| Crystal | Space group | Case | Method | Result |
|---|---|---|---|---|
| RbLaRu2O6 | P4/mmm, #123 | - | MACE-MPA-0 (machine-learned potential) | lowest optical phonon at the zone centre (negative if imaginary) 38.85 cm⁻¹ |
| K2AgInCl6 | Fm-3m | - | PBEsol | lowest optical phonon at the zone centre (negative if imaginary) -63.60 cm⁻¹; birefringence (extraordinary less ordinary index) 0.000 |
| GeSi11 | Cm, #8 | - | GFN1-xTB (tight binding) | lowest optical phonon at the zone centre (negative if imaginary) 78.07 cm⁻¹ |
| delta-WN | - | +2% biaxial strain in the (0001) plane, other dimensions held | LDA | lowest optical phonon at the zone centre (negative if imaginary) 443.0 cm⁻¹ |
| β-Ge3N4 | P63/m | - | revPBE | lowest optical phonon at the zone centre (negative if imaginary) 88.23 cm⁻¹ |
| SiH | P-3m1 | -2% biaxial strain in the (0001) plane | LDA | lowest optical phonon at the zone centre (negative if imaginary) 395.0 cm⁻¹ |
| ordered W0.5Mo0.5S2 | P-6m2, #187 | - | r2SCAN+rVV10 | lowest optical phonon at the zone centre (negative if imaginary) 27.81 cm⁻¹ |
| NbSiC2 | P63mc | - | PET-OMAD-S (machine-learned potential) | lowest optical phonon at the zone centre (negative if imaginary) 76.57 cm⁻¹ |
| YScAlN3 | P3m1, #156 | -2.4% uniaxial strain along [1-100] | LDA | lowest optical phonon at the zone centre (negative if imaginary) 146.2 cm⁻¹ |
| fluorite-type CoSi2 | - | +1.5% biaxial strain in the (001) plane, other dimensions held | PET-OMAD-S (machine-learned potential) | lowest optical phonon at the zone centre (negative if imaginary) 301.5 cm⁻¹ |
| ordered W0.25Mo0.75 | Cmmm, #65 | -1.5% uniaxial strain along [010] | PET-OMAD-S (machine-learned potential) | lowest optical phonon at the zone centre (negative if imaginary) 98.75 cm⁻¹ |
| La5Pb3C | P63/mcm, #193 | - | PBEsol | lowest optical phonon at the zone centre (negative if imaginary) -31.85 cm⁻¹ |